Computed values

compound, functional, remark, result
non-crystalline Si46Te39Sn15, r2SCAN+rVV10, a learned potential made the glass, mean Born charge (Si) 0.67 e; mean Born charge (Sn) 2.74 e; mean Born charge (Te) -1.85 e
non-crystalline Te66Sb34, r2SCAN+rVV10, a learned potential made the glass, mean Born charge (Sb) 3.99 e; mean Born charge (Te) -2.05 e